Computed values

GGA-PBEsol run on Li₃Mn₃SbO₈ (space group C2/m, no. 12), +3.6% equibiaxial strain in (001), other strain components zero finished: mean distance to the nearest neighbour = 2.003 Å, shortest distance from O to its first shell of neighbours = 1.954 Å, longest distance from O to its first shell of neighbours = 2.504 Å
GGA-PBEsol run on GaAl₂As₃ (space group Imm2, no. 44), uniaxial [100] strain of -3.6%, laterally clamped finished: mean distance to the nearest neighbour = 2.423 Å, shortest distance from Ga to its first shell of neighbours = 2.427 Å, longest distance from Ga to its first shell of neighbours = 2.447 Å
GGA-PBE run on Ga₂PSb (space group R3̄m, no. 166), in the unit cell of In₂PSb finished: mean distance to the nearest neighbour = 2.822 Å, mean distance from the Ga site to its 6 nearest neighbours = 2.952 Å
GGA-PBE run on CdZn₅O₆ (space group Cm, no. 8), -4.5% equibiaxial strain in (010), other strain components zero finished: mean distance to the nearest neighbour = 1.955 Å, shortest distance from O to its first shell of neighbours = 1.919 Å, longest distance from O to its first shell of neighbours = 2.143 Å
GGA-PBE run on C54-titanium disilicide, -2.4% equibiaxial strain in (010), other strain components zero finished: mean distance to the nearest neighbour = 2.485 Å, shortest distance from Ti to its first shell of neighbours = 2.499 Å, longest distance from Ti to its first shell of neighbours = 2.781 Å
GGA-PBE run on TiTaGeSi₃ (space group C2, no. 5), in the unit cell of TiVGeSi₃ finished: mean distance to the nearest neighbour = 2.522 Å, mean distance from the Ta site to its 10 nearest neighbours = 2.673 Å
GGA-PBEsol run on defect chalcopyrite mercury thiogallate, uniaxial [001] strain of +2%, laterally clamped finished: mean distance to the nearest neighbour = 2.330 Å, shortest distance from Ga to its first shell of neighbours = 2.293 Å, longest distance from Ga to its first shell of neighbours = 2.295 Å
GGA-PBE run on GaTa (space group Cmmm, no. 65), uniaxial [010] strain of +3%, laterally clamped finished: mean distance to the nearest neighbour = 2.771 Å, shortest distance from Ga to its first shell of neighbours = 2.771 Å, longest distance from Ga to its first shell of neighbours = 3.106 Å
GGA-PBE run on Ba₃Mg₂Bi₃ (space group P4̄m2, no. 115), in the unit cell of Ba₃La₂Bi₃ finished: mean distance to the nearest neighbour = 3.498 Å, mean distance from the Mg site to its first shell of neighbours = 3.416 Å
GGA-PBE run on magnesium niobate (space group P4̄2₁m, no. 113), uniaxial [110] strain of +2.25%, laterally clamped finished: mean distance to the nearest neighbour = 1.944 Å, shortest distance from O to its first shell of neighbours = 1.837 Å, longest distance from O to its first shell of neighbours = 2.260 Å
GGA-PBEsol run on K₃TaNb₂O₉ (space group P4mm, no. 99), shear strain of +3% between the [110] and [001] directions (remark: doubtful: the cells may differ in a second way, such as a distortion that only some of them made, so their differences needn't come from the stated change) finished: mean distance to the nearest neighbour = 2.087 Å, shortest distance from O to its first shell of neighbours = 1.896 Å, longest distance from O to its first shell of neighbours = 2.135 Å
PBE+D3(BJ) run on ZrPt₂Se₆ (space group P3̄m1, no. 164), in the unit cell of TiPt₂Se₆ finished: mean distance to the nearest neighbour = 2.559 Å, mean distance from the Zr site to its 6 nearest neighbours = 2.678 Å
GGA-PBE run on MoReS₄, 2D sheet, isotropic in-plane strain of -1.6% finished: mean distance to the nearest neighbour = 2.392 Å, height between the outermost atoms = 3.332 Å, shortest distance from Re to its first shell of neighbours = 2.377 Å, longest distance from Re to its first shell of neighbours = 2.408 Å
GGA-PBEsol run on Au₂C₃I (space group R3̄m, no. 166), in the unit cell of Au₂O₃I finished: mean distance to the nearest neighbour = 2.145 Å, mean distance from the C site to its 3 nearest neighbours = 2.112 Å
r²SCAN run on PtSn₄ (space group Ccce, no. 68), -3.6% equibiaxial strain in (001), other strain components zero finished: mean distance to the nearest neighbour = 2.757 Å, shortest distance from Sn to its first shell of neighbours = 2.757 Å, longest distance from Sn to its first shell of neighbours = 2.946 Å
GGA-PBEsol run on rock-salt ScN (space group Fm-3m), +2.4% uniaxial strain along [110], other dimensions held finished: mean distance to the nearest neighbour = 2.232 Å, shortest distance from N to its first shell of neighbours = 2.232 Å, longest distance from N to its first shell of neighbours = 2.259 Å